First-principles data

With HSE06, we obtain for a Ga vacancy near the interface of Si3N4 on the polar faces of Al0.25Ga0.75N (3.9 Å into the Al0.25Ga0.75N from interface 2, the N face, (000-1), of Al0.25Ga0.75N against Si3N4, at a site bonded to 4 N) (remark: one site in one model; a nearby site is lower; a lower state of another sort isn't counted; this method missed its lab check) a 0/-1 trap level above the Al0.25Ga0.75N valence band edge of 1.71 eV, a (0/-1) charge transition level below the CBM of Al0.25Ga0.75N of 2.01 eV, a 0/-1 CTL referenced to the VBM of amorphous Si3N4 of 1.28 eV and an E_CBM(a-Si3N4) − ε(0/-1) of 3.16 eV.
With r2SCAN, we obtain for V_Al near the Al2O3/Al0.25Ga0.75N(0001) interface (6.0 Å into the Al0.25Ga0.75N from interface 1 (Ga-face (0001) Al0.25Ga0.75N against Al2O3), site bonded to 4 N) (remark: one site in one model; a metastable level in HSE06; a broken-symmetry spin state; the same calculation in HSE06 missed its lab check) a +1/0 trap level above the Al0.25Ga0.75N valence band edge of 0.23 eV.